transition-state theory on r²SCAN+rVV10 with PBEsol's prefactor predicts that a single Nb adatom at a close-packed step of Nb(110) (remark: this method missed its lab check on barriers; the program warned about an electronic state; the slab's magnetism may be an artefact) has a hopping rate per path for step descent at 25 °C of 4.9e-15 s⁻¹, a hopping rate per path for step descent at 100 °C of 1.1e-09 s⁻¹, a hopping rate per path for step descent at 250 °C of 0.0015 s⁻¹ and a hopping rate per path for step descent at 400 °C of 3.8 s⁻¹.
transition-state theory on r²SCAN+rVV10 predicts that a Ta monomer at a close-packed step on Pt(100) (remark: this method missed its lab check on barriers; the adatom is metastable, as it's lower once it enters or rearranges the surface; the program warned about an electronic state) has a hopping rate per path for step descent at 25 °C of 6.2e-28 s⁻¹, a hopping rate per path for step descent at 100 °C of 5.9e-20 s⁻¹, a hopping rate per path for step descent at 250 °C of 7.2e-11 s⁻¹ and a hopping rate per path for step descent at 400 °C of 7.9e-06 s⁻¹.
transition-state theory on r²SCAN+rVV10 predicts that an individual Al adatom at the Re(0001) B-step with triangular microfacets (remark: this method missed its lab check on barriers) has a hopping rate per path for step descent at 25 °C of 16000 s⁻¹, a hopping rate per path for step descent at 100 °C of 780000 s⁻¹, a hopping rate per path for step descent at 250 °C of 6.6e+07 s⁻¹ and a hopping rate per path for step descent at 400 °C of 7.8e+08 s⁻¹.
transition-state theory on RPBE with r²SCAN+rVV10's prefactor predicts that a single Fe adatom at an A step (with a square microfacet) of Cu(111) (remark: the same calculation in r2SCAN+rVV10 missed its lab check on barriers) has a hopping rate per path for step descent at 25 °C of 130 s⁻¹, a hopping rate per path for step descent at 100 °C of 15000 s⁻¹, a hopping rate per path for step descent at 250 °C of 3.6e+06 s⁻¹ and a hopping rate per path for step descent at 400 °C of 7.3e+07 s⁻¹.
transition-state theory on PBEsol predicts that a Pd monomer at a close-packed step on Ta(110) (remark: the same calculation in r2SCAN+rVV10 missed its lab check on barriers) has a hopping rate per path for step descent at 25 °C of 7.8e-08 s⁻¹, a hopping rate per path for step descent at 100 °C of 0.00060 s⁻¹, a hopping rate per path for step descent at 250 °C of 16 s⁻¹ and a hopping rate per path for step descent at 400 °C of 4500 s⁻¹.
transition-state theory on r²SCAN+rVV10 predicts that Zn/Zn(0001), single adatom at an A-type step (remark: this method missed its lab check on barriers; the prefactor is assumed, and may be tenfold off; only a scale, as the barrier is under 3 kT) has a hopping rate per path for step descent at 250 °C of 8.7e+10 s⁻¹ and a hopping rate per path for step descent at 400 °C of 1.4e+11 s⁻¹.
transition-state theory on RPBE with PBEsol's prefactor gives an individual Cr adatom at the Pd(111) B-step with triangular microfacets (remark: the same calculation in r2SCAN+rVV10 missed its lab check on barriers; the adatom is metastable, as it's lower once it enters or rearranges the surface; the slab's magnetism may be an artefact) a hopping rate per path for step descent at 25 °C of 300 s⁻¹, a hopping rate per path for step descent at 100 °C of 30000 s⁻¹, a hopping rate per path for step descent at 250 °C of 5.6e+06 s⁻¹ and a hopping rate per path for step descent at 400 °C of 1e+08 s⁻¹.
transition-state theory on PBEsol predicts that an individual Pd adatom at the Hf(0001) B-step with triangular microfacets (remark: the same calculation in r2SCAN+rVV10 missed its lab check on barriers) has a hopping rate per path for step descent at 25 °C of 8.4e-12 s⁻¹, a hopping rate per path for step descent at 100 °C of 4.4e-07 s⁻¹, a hopping rate per path for step descent at 250 °C of 0.11 s⁻¹ and a hopping rate per path for step descent at 400 °C of 100 s⁻¹.
transition-state theory on r²SCAN+rVV10 with RPBE's prefactor predicts that a single Nb adatom at an A step (with a square microfacet) of Co(0001) (remark: this method missed its lab check on barriers) has a hopping rate per path for step descent at 25 °C of 0.00011 s⁻¹, a hopping rate per path for step descent at 100 °C of 0.20 s⁻¹, a hopping rate per path for step descent at 250 °C of 1100 s⁻¹ and a hopping rate per path for step descent at 400 °C of 130000 s⁻¹.